HSE06 on r2SCAN geometries predicts that a Zn atom (neighbours O at 1.85, 1.88 and 1.89 Å; nearest metal Zn at 2.73 Å; 2.55 Å from the defect) at an O vacancy holding two H (charge +1; as H2; the missing O was bonded to 1 Ga and 2 Zn; nearest metals Ga at 1.8 Å, Zn at 2.6 Å, Zn at 2.8 Å, In at 3.1 Å and Ga at 3.7 Å) in low-density amorphous InGaZnO4 (4.75 g/cm³) (remark: a learned potential made the glass; the structure isn't a minimum in HSE06; this form is never the stable one in HSE06) has a net s spin on the atom (in its PAW sphere) of 0.000 electrons, a net p spin on the atom (in its PAW sphere) of 0.003 electrons and a net d spin on the atom (in its PAW sphere) of 0.006 electrons.